Computed values

| Formula | Symmetry | System | Method | Remark | Result |
|---|---|---|---|---|---|
| tetragonal titanium niobium nitride (TiNbN2) | P4/mmm | - | r2SCAN | - | N(E) within ~0.4 eV of E_F 0.455 states/eV per atom |
| Sn2GePb | Pmm2 | +2.4% shear strain between [010] and [001] | PBE+D3(BJ) | - | N(E) within ~0.2 eV of E_F 0.137 states/eV per atom |
| orthorhombic GeSiO4 | Cmmm | uniaxially strained by +2% along [001], zero transverse strain | PBE+D3(BJ) | - | E_strained − E_unstrained 5.906 meV/atom; axial stress under uniaxial loading (tensile positive) 11.11 GPa |
| MoPd2Co3Si3 | Amm2 | - | PBEsol | - | crystal density 8.523 g/cm³; avg. NN distance r_NN 2.333 angstrom; length of lattice vector a 3.667 angstrom; b-axis length 10.34 angstrom; cell parameter along the c axis 5.857 angstrom; average distance from the Mo site to its 15 nearest neighbors 2.779 angstrom |
| tetragonal cadmium magnesium selenide (Cd2MgSe3) | I-4m2 | - | PBE | - | V/N 29 Å³ per atom |
| GaAlPAs | P3m1 | -0.5% biaxial strain in the (0001) plane | PBEsol | - | wavenumber of the lowest-lying optical phonon at the Brillouin zone centre (negative if imaginary) 50.26 cm^-1 |
| tetragonal vanadium molybdenum carbide (VMoC2) | P4/mmm | - | PBEsol | - | Debye characteristic temperature from elastic data 826.6 K |
| monoclinic indium gallium aluminum phosphide (InGaAlP3) | Cm | - | r2SCAN | without LO-TO splitting | highest-frequency Γ mode without LO–TO splitting 428 cm^-1 |
| WS2 | P63/mmc | -1.5% biaxial strain in the (0001) plane | PBE+D3(BJ) | - | E_strained − E_unstrained 7.877 meV/atom; avg. in-plane stress (+ = tension) -4.820 GPa |
| trigonal SbBN2 | P-3m1 | - | LDA | without LO-TO splitting | highest-frequency Γ mode without LO–TO splitting 747 cm^-1 |
| Bi3SbTe6 | - | 2D slab, +2% uniaxial strain along the shortest lattice vector, other dimensions fixed | rev-vdW-DF2 | doubtful | VBM depth below vacuum 5.5 eV |
| hexagonal tantalum molybdenum sulfide (TaMoS4) | P-6m2 | - | rVV10 | - | V/N 19 Å³ per atom |
| monoclinic cadmium diphosphide (CdP2) | P2_1/c | - | PBE | - | effective mass of electrons 0.21 mₑ |
| tetragonal tin cadmium sulfide (SnCdS2) | P4/mmm | - | r2SCAN | - | N(E) within ~0.2 eV of E_F 0.158 states/eV per atom |
| trigonal Mg2Zn2S3Se | P3m1 | - | PBEsol | - | G_VRH 22.62 GPa; Young's modulus (Voigt–Reuss–Hill average) 60.70 GPa; elastic tensor component C11 98.03 GPa; elastic tensor component C12 50.59 GPa; elastic tensor component C13 41.91 GPa |
| trigonal magnesium cadmium sulfide (MgCd5S6) | P31m | [0001] axis strained uniaxially by +2% | r2SCAN | - | length of lattice vector a 7.124 angstrom; cell parameter along the c axis 6.860 angstrom; crystal density 4.288 g/cm³; avg. NN distance r_NN 2.510 angstrom; shortest bond length from Mg to its first coordination sphere 2.453 angstrom; longest Mg bond length in the first coordination shell 2.463 angstrom |